Simulation summary

Formula  Symmetry  System  Functional  Remark  Result
Ba2Si3O8  #4  +0.75% biaxial strain in the (001) plane  r2SCAN+D3(BJ)-ATM  -  total energy per atom referenced to zero strain 0.587 meV per atom; mean in-plane stress σ_∥ (positive = tensile) 0.794 GPa
YNiSb  F-43m  +0.8% biaxial strain in the (001) plane  PET-MAD-S 1.6 (machine-learned potential)  -  total energy per atom referenced to zero strain 1.800 meV per atom; mean in-plane stress σ_∥ (positive = tensile) 1.650 GPa
wurtzite InAs  #186  +3% uniaxial strain along [0001], other dimensions held  rMS-RPBEl  -  total energy per atom referenced to zero strain 8.339 meV per atom; σ (uniaxial, tension positive) 2.970 GPa
Ni7PtSn8  #164  -1.5% uniaxial strain along [1-100]  CHGNet 0.3.0 (machine-learned potential)  -  total energy per atom referenced to zero strain 0.222 meV per atom; σ (uniaxial, tension positive) -0.274 GPa
Fe2Co3Ga  #164  +3% biaxial strain in the (0001) plane, other dimensions held  PBEsol  doubtful  total energy per atom referenced to zero strain 28.94 meV per atom
Mn3Ge  #221  +4.5% shear strain between [001] and [110]  SevenNet-l3i5 (machine-learned potential)  -  total energy per atom referenced to zero strain 7.471 meV per atom; τ 4.321 GPa
AsTe  #225  +2.4% shear strain between [001] and [110]  SCAN  doubtful: the k-mesh, or the interpolation on it, may be too coarse  total energy per atom referenced to zero strain 0.173 meV per atom; τ 0.210 GPa
Nb2Ru3Sn2  #160  +1.5% shear strain between [1-100] and [11-20]  PBEsol  -  total energy per atom referenced to zero strain 1.042 meV per atom; τ 1.319 GPa
TaTi  #129  +3% biaxial strain in the (100) plane  EAM (force field)  -  total energy per atom referenced to zero strain 12.18 meV per atom; mean in-plane stress σ_∥ (positive = tensile) 3.687 GPa
SrAg2SnS4  I222  -0.8% uniaxial strain along [010]  BLYP  -  total energy per atom referenced to zero strain 0.056 meV per atom; σ (uniaxial, tension positive) -0.083 GPa
Mo3Pt5  #25  +3.6% uniaxial strain along [100], other dimensions held  MEAM (force field)  -  total energy per atom referenced to zero strain 16.26 meV per atom; σ (uniaxial, tension positive) 8.923 GPa
NbWMn4  P-3m1  +3% biaxial strain in the (0001) plane, other dimensions held  r2SCAN+SOC  -  total energy per atom referenced to zero strain 42.93 meV per atom; mean in-plane stress σ_∥ (positive = tensile) 17.16 GPa
In5AlP4As2  P3m1  +1% biaxial strain in the (11-20) plane  r2SCAN  -  total energy per atom referenced to zero strain 2.144 meV per atom; mean in-plane stress σ_∥ (positive = tensile) 1.325 GPa
AlMo5  Cmmm  -1.5% biaxial strain in the (010) plane  PET-OMat-S (machine-learned potential)  -  total energy per atom referenced to zero strain 7.147 meV per atom; mean in-plane stress σ_∥ (positive = tensile) -4.884 GPa
Mn5Fe2Co3  #123  +2% biaxial strain in the (100) plane  MEAM (force field)  -  total energy per atom referenced to zero strain 2.900 meV per atom; mean in-plane stress σ_∥ (positive = tensile) 2.141 GPa
SnGe5  #11  +1% biaxial strain in the (001) plane  GFN1-xTB (tight binding)  -  total energy per atom referenced to zero strain 1.791 meV per atom; mean in-plane stress σ_∥ (positive = tensile) 1.128 GPa